Calculated properties

At the transition-state theory on r²SCAN+rVV10 (no better than guessing on published processes) level, the initial uptake of (2,4-dimethylpentadienyl)(ethylcyclopentadienyl)ruthenium after the inhibitor 3-hexyne (100 Pa; a full layer wherever it stays) on pristine Ru(0001) against a methylated amorphous SiO2 model of SiOCH bearing 2.8 Si-CH3 and 1.4 OH groups per nm² (under 10 Pa of precursor) (remark: this method missed its lab check on sticking probabilities; first steps on ideal surfaces, not a film's selectivity; one patch of a glass that a learned potential made; the limits are for a further step that takes 1 s or no time; the slab may have a lower form; this approach missed its lab check on selectivity; uptake on Ru(0001) is rough; uptake on SiOCH may be too low) shows a lower limit of log10 of the uptake-rate ratio Ru(0001)/SiOCH at 150 °C of -10.1 and an upper end of the range of log10(rate on Ru(0001) / rate on SiOCH) for uptake at 150 °C of -8.6.